Simulation summary

- alpha-AlF3 [R-3c], C on F's site: DD-RSH-CAM shortest C–Al bond length, q = -3 1.97 angstrom, C off-site displacement, q = -3 1.06 angstrom